Formula  Functional  Remark  Result
amorphous Sn71Mg29 oxide  r2SCAN+rVV10  a learned potential made the glass; this method failed its lab check; its conductivities tend to be low  Allen–Feldman thermal conductivity κAF at T = 600 K 0.980 W/(m K)
61ZrO2-39SiO2 glass (mol%)  r2SCAN+rVV10  a learned potential made the glass; this method failed its lab check; its conductivities tend to be low  Allen–Feldman thermal conductivity κAF at T = 100 K 0.425 W/(m K); Allen–Feldman thermal conductivity κAF at T = 150 K 0.589 W/(m K); Allen–Feldman thermal conductivity κAF at T = 200 K 0.705 W/(m K); Allen–Feldman thermal conductivity κAF at T = 250 K 0.787 W/(m K); Allen–Feldman thermal conductivity κAF at T = 400 K 0.927 W/(m K); Allen–Feldman thermal conductivity κAF at T = 500 K 0.973 W/(m K)
C58H42 glass (1.477 g/cc)  r2SCAN+rVV10  a learned potential made the glass; this method failed its lab check; its conductivities tend to be low  Allen–Feldman thermal conductivity κAF at T = 600 K 0.910 W/(m K)
57.5Ta2O5-26.8TiO2-15.7SiO2 glass (mol%)  r2SCAN+rVV10  a learned potential made the glass; this method failed its lab check; its conductivities tend to be low  Allen–Feldman thermal conductivity κAF at T = 100 K 0.354 W/(m K); Allen–Feldman thermal conductivity κAF at T = 150 K 0.481 W/(m K); Allen–Feldman thermal conductivity κAF at T = 200 K 0.574 W/(m K); Allen–Feldman thermal conductivity κAF at T = 250 K 0.643 W/(m K); Allen–Feldman thermal conductivity κAF at T = 400 K 0.765 W/(m K); Allen–Feldman thermal conductivity κAF at T = 500 K 0.807 W/(m K)
In9Se91 glass  r2SCAN+rVV10  a learned potential made the glass; this method failed its lab check; its conductivities tend to be low  Allen–Feldman thermal conductivity κAF at T = 100 K 0.126 W/(m K); Allen–Feldman thermal conductivity κAF at T = 150 K 0.132 W/(m K); Allen–Feldman thermal conductivity κAF at T = 200 K 0.134 W/(m K); Allen–Feldman thermal conductivity κAF at T = 250 K 0.135 W/(m K); Allen–Feldman thermal conductivity κAF at T = 400 K 0.137 W/(m K); Allen–Feldman thermal conductivity κAF at T = 500 K 0.137 W/(m K)
Ge40Se39S21 glass  r2SCAN+rVV10  a learned potential made the glass; this method failed its lab check; its conductivities tend to be low  Allen–Feldman thermal conductivity κAF at T = 600 K 0.185 W/(m K)
amorphous Si68Al21Y11 oxide  r2SCAN+rVV10  a learned potential made the glass; this method failed its lab check; its conductivities tend to be low  Allen–Feldman thermal conductivity κAF at T = 600 K 1.09 W/(m K)
As17Ge11Si10Se62 glass  r2SCAN+rVV10  a learned potential made the glass; this method failed its lab check; its conductivities tend to be low  Allen–Feldman thermal conductivity κAF at T = 600 K 0.141 W/(m K)
amorphous Si54Al23La18B5 oxide  r2SCAN+rVV10  a learned potential made the glass; this method failed its lab check; its conductivities tend to be low  Allen–Feldman thermal conductivity κAF at T = 100 K 0.381 W/(m K); Allen–Feldman thermal conductivity κAF at T = 150 K 0.523 W/(m K); Allen–Feldman thermal conductivity κAF at T = 200 K 0.623 W/(m K); Allen–Feldman thermal conductivity κAF at T = 250 K 0.695 W/(m K); Allen–Feldman thermal conductivity κAF at T = 400 K 0.823 W/(m K); Allen–Feldman thermal conductivity κAF at T = 500 K 0.868 W/(m K)
Si0.8Ca0.2O0.826N0.649 glass  r2SCAN+rVV10  a learned potential made the glass; this method failed its lab check; its conductivities tend to be low  Allen–Feldman thermal conductivity κAF at T = 100 K 0.434 W/(m K); Allen–Feldman thermal conductivity κAF at T = 150 K 0.645 W/(m K); Allen–Feldman thermal conductivity κAF at T = 200 K 0.798 W/(m K); Allen–Feldman thermal conductivity κAF at T = 250 K 0.911 W/(m K); Allen–Feldman thermal conductivity κAF at T = 400 K 1.11 W/(m K); Allen–Feldman thermal conductivity κAF at T = 500 K 1.18 W/(m K)
amorphous Ti61Bi39 oxide  r2SCAN+rVV10  a learned potential made the glass; this method failed its lab check; its conductivities tend to be low  Allen–Feldman thermal conductivity κAF at T = 100 K 0.372 W/(m K); Allen–Feldman thermal conductivity κAF at T = 150 K 0.537 W/(m K); Allen–Feldman thermal conductivity κAF at T = 200 K 0.660 W/(m K); Allen–Feldman thermal conductivity κAF at T = 250 K 0.748 W/(m K); Allen–Feldman thermal conductivity κAF at T = 400 K 0.891 W/(m K); Allen–Feldman thermal conductivity κAF at T = 500 K 0.936 W/(m K)
Ge25Sb17Se44Te14 glass  r2SCAN+rVV10  a learned potential made the glass; this method failed its lab check; its conductivities tend to be low  Allen–Feldman thermal conductivity κAF at T = 600 K 0.153 W/(m K)
amorphous B46H38N16 at 1.966 g/cm³  r2SCAN+rVV10  a learned potential made the glass; this method failed its lab check; its conductivities tend to be low  Allen–Feldman thermal conductivity κAF at T = 600 K 1.46 W/(m K)
Al0.55Hf0.45O0.827N0.599 glass  r2SCAN+rVV10  a learned potential made the glass; this method failed its lab check; its conductivities tend to be low  Allen–Feldman thermal conductivity κAF at T = 600 K 1.03 W/(m K)
94.7HfO2-2.6Al2O3-2.6La2O3 glass (mol%)  r2SCAN+rVV10  a learned potential made the glass; this method failed its lab check; its conductivities tend to be low  Allen–Feldman thermal conductivity κAF at T = 600 K 0.999 W/(m K)
30.7Al2O3-47.1HfO2-22.2WO3 glass (mol%)  r2SCAN+rVV10  a learned potential made the glass; this method failed its lab check; its conductivities tend to be low  Allen–Feldman thermal conductivity κAF at T = 600 K 0.932 W/(m K)